We ran r2SCAN on HSE06 geometries on a Mg–O defect pair (Mg(Zn)–Oᵢ) in InGaZnO₄ [P2/m] (Ga and Zn ordered in rows, charge +1, spin 1/2, about Cs symmetry, nucleus: Zn with 4 O at 1.98 to 2.00 Å, 3.08 Å from the atom with the most spin, mean of 2 alike) (remark: the isotropic part lacks core polarization) and found that its isotropic ⁶⁷Zn hyperfine coupling a is -1.02 MHz and its axial ⁶⁷Zn hyperfine coupling b (A∥ = a + 2b) is 0.11 MHz.
We ran HSE06 hybrid DFT on Al on Zn's site next to a vacancy of Zn in wurtzite ZnO [P63mc] (charge +1, spin 1, about Cs symmetry, nucleus: Zn with 4 O at 1.94 to 2.00 Å, 2.0 Å from the atom with the most spin, mean of 2 alike, the lower in isotropic coupling's size of 2 such) (remark: the isotropic part lacks core polarization) and found that its isotropic ⁶⁷Zn hyperfine coupling a is -9.32 MHz and its axial ⁶⁷Zn hyperfine coupling b (A∥ = a + 2b) is -0.88 MHz.